Calculated properties

## Co(O2)F2 (P2/c)
r2SCAN+U+rVV10 shifted to the HSE06 gap results
high-frequency dielectric constant: 2.20
Δn at 589 nm: 0.087

## Ca₂O₆RuZn (C2/m)
hybrid DFT (HSE06) results
high-frequency dielectric constant: 7.19
index of refraction: 2.68
birefringence: 0.387
electronic zero-frequency reflectivity R(0): 0.209
high-frequency polarizability α∞: 18.5 Å³ per formula unit